Calculated properties

When LiFe(SeO<sub>4</sub>)Cl in P2<sub>1</sub>/m is calculated with r2SCAN+U, the theoretical minimum direct band gap is 2.72 eV.